{"formula": "H impurity replacing O at the 180° DW on (010) in the polar o-phase (Pca2_1) of Hf0.5Zr0.5O2", "case": "Pbca-like DW, reversed tetragonal mode, in-register polar layers, c-layered cations, q = +1, O site (CN = 4) at nonpolar parent position (0.25, 0.25, 0.25), ADW = 53 Å² per defect, DW motion via the through-cation-plane O path", "xc": "r²SCAN+rVV10", "remark": "not checked against measurements", "barrier for the same area of wall without the defect [eV]": 0.743}
{"formula": "Al impurity replacing Hf at the 180° DW on (010) in the polar o-phase (Pca2_1) of Hf0.5Zr0.5O2", "case": "with the tetragonal pattern reversed and the polar layers in register, which is locally Pbca, cations ordered in planes that alternate along c, at +1% biaxial strain across the polar axis, charge -1, defect at (0, 0, 0) of the non-polar parent's cell, one defect per 53 Å² of wall, wall moving with oxygen crossing the cation plane", "xc": "PBEsol on r²SCAN+rVV10 geometries", "remark": "not checked against measurements", "barrier for the same area of wall without the defect [eV]": 0.762}
{"formula": "substitutional Hf on the Ga site at the 180° domain wall lying in the (10-10) plane of wurtzite GaN", "case": "IDB*-type inversion domain wall (zigzag), defect in the +1 charge state, areal defect density 1/99 Å⁻², flat-wall migration", "xc": "LDA on r²SCAN+rVV10 geometries", "remark": "not checked against measurements", "barrier for the same area of wall without the defect [eV]": 3.459}
{"formula": "Li-site Mg at the (11-20) 180° domain boundary in R3c LiNbO3", "case": "Y-type domain wall, defect charge +1, position (0.25, 0.25, 0.25) referred to the paraelectric parent's rhombohedral cell, one defect per 82 Å² in the wall plane", "xc": "r²SCAN on r²SCAN+rVV10 geometries", "remark": "not checked against measurements", "barrier for the same area of wall without the defect [eV]": 0.214}